formula  space group  system  theory  result
La2Au4AgGa3  C222, orthorhombic  Sn_Ga (4-fold site), 1 in 9  r2SCAN meta-GGA  a-axis lattice constant 6.385 Å; b-axis lattice constant 6.420 Å; c 10.53 Å; avg. dopant–NN distance (4 neighbors) 2.836 Å; relative change in volume per atom 1.129 %
L10 NiPt  P4/mmm  Ti substituting for Ni, 1 in 16  r2SCAN meta-GGA  a-axis lattice constant 2.713 Å; c 3.594 Å; avg. dopant–NN distance (12 neighbors) 2.669 Å; relative change in volume per atom 0.843 %
NaBiHf2O6  C2/m, monoclinic  N_O (2-fold site), 1 in 18  DFT (PBEsol)  a-axis lattice constant 10.93 Å; b-axis lattice constant 5.704 Å; c 5.506 Å; mean separation between the doped site and its nearest neighbour (NN) 2.026 Å; relative change in volume per atom -4.159 %
chalcopyrite ZnGeAs2  I-42d, tetragonal  Ta_Zn, 1 in 8  r2SCAN meta-GGA  a-axis lattice constant 5.704 Å; c 11.28 Å; avg. dopant–NN distance (4 neighbors) 2.492 Å; relative change in volume per atom 1.758 %
MgIn2SnAs4  I-42m, tetragonal  Ca_Mg, 1 in 4  r2SCAN meta-GGA  a-axis lattice constant 6.157 Å; c 12.07 Å; avg. dopant–NN distance (4 neighbors) 2.800 Å; relative change in volume per atom 1.928 %
ordered Cd0.125Zn0.875O  P3m1, trigonal  La_Cd, 1 in 4  r2SCAN meta-GGA  a-axis lattice constant 3.280 Å; c 21.37 Å; avg. dopant–NN distance (4 neighbors) 2.256 Å; relative change in volume per atom 1.224 %
Ga2AlNP2  I-4m2, tetragonal  In_Al, 1 in 5  r2SCAN meta-GGA  a-axis lattice constant 3.665 Å; c 15.45 Å; avg. dopant–NN distance (4 neighbors) 2.466 Å; relative change in volume per atom 1.569 %
Rh8ScSn15  Imm2, orthorhombic  -  r2SCAN meta-GGA  a-axis lattice constant 9.161 Å; b-axis lattice constant 11.37 Å; c 9.045 Å